Calculated properties

Co(CO)3(NO)* dissociation to Co(CO)2(NO)* and CO* on the Si-terminated CoSi2(111) surface at a precoverage of 8.1 Cl nm⁻², simulation cell of 1.12 nm² in the surface plane by optB88-vdW//rev-vdW-DF2 (remark: the same calculation in rev-vdW-DF2 missed its lab check on clean surfaces' barriers; the surface itself rearranges; the clean surface's value is doubtful) → change in transition-state energy from the clean surface, with both energies relative to the gas 0.98 eV
SnS-type SnSiSSe monolayer with an upper Si–Se sublayer and a lower Sn–S sublayer, diagonal polar variant, own equilibrium lattice constants by r2SCAN+rVV10 (remark: not checked against measurements; the gap closes away from the polar form, so it's sensitive to the k-mesh) → total-energy difference E − E(polar) 101.99 meV per 4-atom cell
a-InGaZnO (In:Ga:Zn = 1:3:2), O atom (bonded to 2 Ga and 1 Zn; 2.76 Å from the defect) at interstitial H (charge -1; as H on metal; nearest metals In at 1.9 Å, Ga at 1.9 Å, Zn at 2.0 Å, Ga at 3.1 Å and Ga at 3.3 Å) by r²SCAN (remark: not checked against measurements; a learned potential made the glass; usually not the lowest form at this charge; without the cell's charged background, about 0.2 eV higher per unit of positive charge; with the core hole its sign may differ) → initial-state chemical shift of the O 1s binding energy from its mean in the defect-free film -0.21 eV, initial-state ΔBE(O 1s) vs. the same atom without the defect -0.07 eV
unfunctionalized AlN(10-10), ordered monolayer of the phosphonic acid C11H26NO3P (R-PO(OH)2 → RPO3H* + H*, R = 11-aminoundecyl, H* on a surface anion), 4.32 × 10¹⁴ molecules/cm², 2 per cell by r2SCAN+rVV10 on rev-vdW-DF2 geometries (remark: this kind of calculation missed its lab check; such changes were mostly too negative; protons moved, so the layer isn't quite the equation's product; the molecules pull a cation off the surface, and may etch it) → coating-induced vacuum level shift without band bending -1.61 eV